Computed values

monoclinic gallium oxide | hybrid DFT (HSE06) | aa component of the lattice thermal conductivity tensor at room temperature (phonon Boltzmann equation, DFT-HSE06) 12.56 W/m·K | lattice thermal conductivity along the b axis at room temperature from the Boltzmann transport equation with HSE06 20.67 W/m·K | HSE06 lattice thermal conductivity κ_lat in the c direction at room temperature from the phonon Boltzmann equation 15.57 W/m·K | HSE06 BTE mean free path Λ50 at 50% thermal conductivity accumulation at room temperature 67.4 nm | orientation-averaged phonon thermal conductivity at room temperature excluding phonon-isotope scattering (BTE with the HSE06 hybrid functional) 16.49 W/m·K | fractional four-phonon scattering rate Γ4/Γ_tot of heat-carrying phonons at room temperature from the HSE06 Boltzmann transport equation (BTE) 5.7 %; vs lab value: thermal conductivity 21 W/(m K) (β)
Ge1 Si2 Sn1 in I212121 | hybrid DFT (HSE06) | aa component of the lattice thermal conductivity tensor at room temperature (phonon Boltzmann equation, DFT-HSE06) 28.79 W/m·K | lattice thermal conductivity along the b axis at room temperature from the Boltzmann transport equation with HSE06 29.42 W/m·K | HSE06 lattice thermal conductivity κ_lat in the c direction at room temperature from the phonon Boltzmann equation 25.00 W/m·K | HSE06 BTE mean free path Λ50 at 50% thermal conductivity accumulation at room temperature 605.6 nm | orientation-averaged phonon thermal conductivity at room temperature excluding phonon-isotope scattering (BTE with the HSE06 hybrid functional) 30.82 W/m·K | fractional four-phonon scattering rate Γ4/Γ_tot of heat-carrying phonons at room temperature from the HSE06 Boltzmann transport equation (BTE) 6.3 %
B1 Bi3 O9 Te1 in P63 | hybrid DFT (HSE06) | aa component of the lattice thermal conductivity tensor at room temperature (phonon Boltzmann equation, DFT-HSE06) 1.93 W/m·K | lattice thermal conductivity along the b axis at room temperature from the Boltzmann transport equation with HSE06 1.93 W/m·K | HSE06 lattice thermal conductivity κ_lat in the c direction at room temperature from the phonon Boltzmann equation 2.20 W/m·K | HSE06 BTE mean free path Λ50 at 50% thermal conductivity accumulation at room temperature 26.9 nm | orientation-averaged phonon thermal conductivity at room temperature excluding phonon-isotope scattering (BTE with the HSE06 hybrid functional) 2.06 W/m·K | fractional four-phonon scattering rate Γ4/Γ_tot of heat-carrying phonons at room temperature from the HSE06 Boltzmann transport equation (BTE) 7.8 %
Ge1 S4 Si1 in I-4 | hybrid DFT (HSE06) | aa component of the lattice thermal conductivity tensor at room temperature (phonon Boltzmann equation, DFT-HSE06) 9.14 W/m·K | lattice thermal conductivity along the b axis at room temperature from the Boltzmann transport equation with HSE06 9.14 W/m·K | HSE06 lattice thermal conductivity κ_lat in the c direction at room temperature from the phonon Boltzmann equation 11.55 W/m·K | HSE06 BTE mean free path Λ50 at 50% thermal conductivity accumulation at room temperature 54.6 nm | orientation-averaged phonon thermal conductivity at room temperature excluding phonon-isotope scattering (BTE with the HSE06 hybrid functional) 10.16 W/m·K | fractional four-phonon scattering rate Γ4/Γ_tot of heat-carrying phonons at room temperature from the HSE06 Boltzmann transport equation (BTE) 13.0 %